Computed values

With GGA-PBEsol, we obtain for Bi1 Cs1 Sr1 (No. 129) a K0 of 15 GPa.
Calculations on Nb1 O4 Y1 (No. 13) with MACE-MPA-0 (machine-learned potential) yield a shear modulus (VRH average) of 59.61 GPa, an E_Hill of 156.9 GPa, a Poisson's ratio (Voigt–Reuss–Hill average) of 0.317, a vL (polycrystal) of 6.446 km/s, a speed of sound (shear waves, polycrystal) of 3.340 km/s and a Debye temperature from elastic constants of 476.7 K.
Calculations on CrFe3Sb4 (P-3m1) with r2SCAN+rVV10 (remark: doubtful: the run may have ended in a false, metastable or unconverged electronic or spin state) yield a mean density of states in a window of roughly ±0.4 eV centred on EF of 0.768 states/eV per atom, a near-EF spin polarization of -37.20 % and a maximum spin magnetic moment on a single atom of 3.483 μ_B.
With r²SCAN, we obtain for a neutral O vacancy (site 5 of 10) in HfWO5 (Pm) (28-atom cell, from the pure elements) an E_form of 4.16 eV.
With r²SCAN, we obtain for Al26 Sc1 Ti9 (No. 139) a unit-cell edge length a of 11.57 Å and a lattice parameter c of 8.538 Å.
With r²SCAN, we obtain for Ga1 In4 P4 Sb1 (No. 44) a unit-cell edge length a of 4.198 Å, a unit-cell parameter b of 4.200 Å, a lattice parameter c of 29.80 Å, a density ρ of 4.897 g/cc, a mean nearest-neighbor separation of 2.546 Å and a min. internuclear distance of 2.440 Å.
Calculations on a neutral barium vacancy in Ag3 Ba2 Bi4 Y1 (No. 115) (30-atom cell, from the pure elements) with r²SCAN yield an E_form of 2.43 eV.
Calculations on the (001) C1 Hf2 Ni1 surface (No. 63) (8.4 Å film) with BLYP yield a mean density of states in a window of roughly ±0.2 eV centred on EF of 0.728 states/eV per atom.
Calculations on the (110) surface of Nb5Pt4Cu (P4/mmm) (7.9 Å film) with SG4 yield a work function Φ of 4.33 eV.
With HSEsol, we obtain for Ba substituting for La in MgLaIr2Ge2 (P-3m1) (1 in 6) a mean density of states in a window of roughly ±0.4 eV centred on EF of 0.371 states/eV per atom.
Calculations on the (100) K1 Li1 S1 surface (No. 129) (17.1 Å film) with BLYP yield an ionization energy of 3.89 eV.
With SOGGA, we obtain for the (001) Au4 Ca3 Ge2 surface (No. 12) (15.9 Å film) (remark: doubtful: it includes the strain energy of another functional's geometry) a γ_surf of 0.77 J m-2.
Calculations on titanium at the zirconium position (site 2 of 3) in C2 Hf1 Zr1 (No. 156) (1 in 9) with r²SCAN yield a mean density of states in a window of roughly ±0.4 eV centred on EF of 0.132 states/eV per atom.
With BEEF-vdW, we obtain for Ba2Au3Zn4Ge (P-4m2) a mean density of states in a window of roughly ±0.4 eV centred on EF of 0.467 states/eV per atom.
Calculations on carbon at the boron position in B2 Ga1 Ta5 (No. 69) (1 in 8) with HSE yield a mean density of states in a window of roughly ±0.4 eV centred on EF of 0.315 states/eV per atom.
Calculations on Ag13 Al2 Ga11 O26 (No. 2) (close pair) with r²SCAN yield a calculated largest gap near EF of 1.228 eV and a calculated energy gap between occupied and unoccupied states of 1.228 eV.
With HSE, we obtain for F6 Ni1 Sr1 (No. 166) a ΔHf of -2.58 eV per atom.
Calculations on iron at the cobalt position (site 2 of 2) in Co4 Cu1 Pt5 (No. 123) (25% Fe) with r2SCAN+rVV10 yield a mean density of states in a window of roughly ±0.4 eV centred on EF of 0.716 states/eV per atom, a near-EF spin polarization of -54.55 %, a cell spin magnetic moment of 11.09 μ_B and a maximum spin magnetic moment on a single atom of 3.285 μ_B.
With HSE, we obtain for the (110) Au1 Cu2 Zn1 surface (No. 25) (4.3 Å film) (remark: doubtful) a work function Φ of 4.56 eV.
With HISS+SOC, we obtain for the (11-20) In1 Sb1 Sn1 surface (No. 156) (4.3 Å film) (remark: doubtful) a calculated smallest valence-to-conduction band gap at the same k-point of 0.571 eV.
Calculations on a neutral Y vacancy (next to 1 As, 2 P and 3 Se) in Y4AsPSe2 (P2/m) (32-atom cell) with MS1 yield a mean density of states in a window of roughly ±0.4 eV centred on EF of 0.267 states/eV per atom.
With GGA-PBEsol, we obtain for Au1 Co1 In2 Sb2 (No. 166) a softest optical mode frequency at q = 0 (negative if unstable) of 59.89 cm⁻¹.
Calculations on Ga3 Rh1 Sc4 (No. 123) with PET-OMAD-S (machine-learned potential) yield a softest optical mode frequency at q = 0 (negative if unstable) of 80.14 cm⁻¹.
With HSE12, we obtain for the (100) In8 Sn3 surface (No. 12) (15.3 Å film) a calculated bandgap of 0.00 eV.
Calculations on a sheet of Bi2SbGaTe6 (Pm) (1 layer) with rVV10 yield an ionization energy of 5.24 eV.
Calculations on Mn substituting for Bi in La2BiSbTe2 (P-4m2) (1 in 4) with GGA-PBEsol (remark: doubtful) yield an energy of substitution of 2.22 eV.
Calculations on the (001) surface of pyrite-type GeN2 (Pa-3) (9.4 Å film) with GGA-PBEsol yield a calculated bandgap of 1.07 eV.
Calculations on Ge1 N2 O1 Ti1 (No. 9) with MACE-MPA-0+D3(BJ) (machine-learned potential) yield a ΔHf of -1.22 eV per atom.
Calculations on CuAl2-type FeGe2 with GGA-PBEsol yield a volume per atom of 13.7 Å³/atom.
With r²SCAN, we obtain for the (100) Hf1 N2 Ti1 surface (No. 12) (13.9 Å film) a mean density of states in a window of roughly ±0.2 eV centred on EF of 0.428 states/eV per atom.
Calculations on manganese at the zinc position in monoclinic ZnMoO4 (1 in 4) with GGA-PBEsol yield a calculated energy gap between occupied and unoccupied states of 0.402 eV.
With HSE, we obtain for Au3 Ga1 Sr2 (No. 25) a mean density of states in a window of roughly ±0.4 eV centred on EF of 0.452 states/eV per atom.